Simulation summary

GGA-PBEsol gives As4Ba3CaP4 (Cm) a mean nearest-neighbour (NN) distance of barium for a coordination number of 12 of 3.411 Å and a mean nearest-neighbour (NN) distance of calcium for a coordination number of 12 of 3.341 Å.

r²SCAN predicts that BaCu4Sb4Sr3 (C2/m) has a mean nearest-neighbour (NN) distance of barium for a coordination number of 12 of 3.512 Å and a mean nearest-neighbour (NN) distance of strontium for a coordination number of 12 of 3.447 Å.